{"formula": "cleavage of the Si–O bond in the Sn silicate model cluster SiF3-OSn(OH)3 by aqueous HF", "case": "plus 3 explicit H2O, etchant conc. 1 M, proceeding associatively", "xc": "ωB97M-V/SMD//B3LYP-D4", "remark": "this method missed its lab check; the metal has fewer neighbors than in many solids, so may react far more easily than its film; the metal may hold too few waters; forms with a further bridge, which can be much lower, were left out", "free energy of activation ΔG_act (25 °C, max. rise from reactants or any prior minimum) [kJ/mol]": 27.7, "log10(k_Eyring/s⁻¹) per bond at 25 °C with 1 mol/L etchant": 7.9}